r²SCAN predicts that rhombohedral Mg4 Ni3 Pd1 [R-3m, no. 166] has a dNN(Mg–Ni) of 2.60 Å and a dNN(Mg–Pd) of 2.66 Å. r²SCAN predicts that tetragonal Au1 Sn1 Ti2 [I4/mmm, no. 139] has a dNN(Au–Sn) of 2.91 Å and a distance between nearest titanium atoms of 2.91 Å. r²SCAN predicts that tetragonal C1 Ge2 La1 W2 [P4/mmm, no. 123] has a dNN(W–C) of 2.12 Å, a distance between nearest germanium atoms of 2.50 Å and a dNN(La–C) of 2.82 Å. r²SCAN predicts that rhombohedral Cu3 Na2 P2 Rb1 [R-3m, no. 166] has a dNN(Cu–P) of 2.24 Å, a dNN(Na–P) of 3.07 Å and a dNN(Rb–Na) of 3.45 Å. r2SCAN+rVV10 gives cubic Cu3 I4 [P-43m, no. 215] a dNN(Cu–I) of 2.57 Å. r²SCAN gives monoclinic Ac2 Mg1 S6 Ti1 [C2/m, no. 12] a dNN(Ti–S) of 2.42 Å, a dNN(Mg–S) of 2.53 Å and a dNN(Ac–S) of 2.96 Å. r²SCAN gives trigonal Ca1 Dy1 F6 Na1 [P3, no. 143] a dNN(Dy–F) of 2.27 Å, a dNN(Na–F) of 2.28 Å and a dNN(Ca–F) of 2.37 Å. r2SCAN+U+rVV10 gives orthorhombic Au1 Co1 Cs2 I6 [Fmmm, no. 69] a dNN(Co–I) of 2.60 Å, a dNN(Au–I) of 2.66 Å and a dNN(Cs–I) of 4.08 Å.